First-principles data

ZnPtSbO6 [P-31c] | DFT-r2SCAN | site-resolved magnetic moment (Pt) 0.24 Bohr magnetons | site-resolved magnetic moment (O) 0.11 Bohr magnetons
Y6PdGe2 [P-62m, no. 189] | DFT-r2SCAN | site-resolved magnetic moment (Pd) 0.07 Bohr magnetons | site-resolved magnetic moment (Ge) -0.07 Bohr magnetons
MnCo2 [Fd-3m, no. 227] | DFT-r2SCAN | site-resolved magnetic moment (Mn) 3.79 Bohr magnetons | site-resolved magnetic moment (Co) 1.97 Bohr magnetons
EuAs2O6 [P-31m, no. 162] | DFT-r2SCAN | site-resolved magnetic moment (Eu) 6.67 Bohr magnetons
Rb2KEuCl6 [R-3m] | r2SCAN+rVV10 | site-resolved magnetic moment (Eu) 6.10 Bohr magnetons | site-resolved magnetic moment (Cl) -0.03 Bohr magnetons
NiCo2MnTe6 [R3, no. 146] | DFT-r2SCAN | site-resolved magnetic moment (Ni) 0.40 Bohr magnetons | site-resolved magnetic moment (Mn) 3.79 Bohr magnetons
Ce2UPu3N6 [C2/m, no. 12] | DFT-r2SCAN | site-resolved magnetic moment (U) 0.83 Bohr magnetons
CuFeF6 [Fm-3m, no. 225] | r2SCAN+U | site-resolved magnetic moment (Cu) -1.18 Bohr magnetons | site-resolved magnetic moment (Fe) 3.96 Bohr magnetons
Ag2MgAsS4 [I-4, no. 82] | DFT-r2SCAN | site-resolved magnetic moment (As) 0.08 Bohr magnetons | site-resolved magnetic moment (S) 0.11 Bohr magnetons
La3ScSn2 [Immm, no. 71] | DFT-r2SCAN | site-resolved magnetic moment (Sc) 0.42 Bohr magnetons | site-resolved magnetic moment (Sn) -0.06 Bohr magnetons
NiW3(PO4)6 [P1, no. 1] | r2SCAN+U | site-resolved magnetic moment (Ni) 1.76 Bohr magnetons
Hf3CrNi12 [P4/mmm, no. 123] | DFT-r2SCAN | site-resolved magnetic moment (Cr) 2.68 Bohr magnetons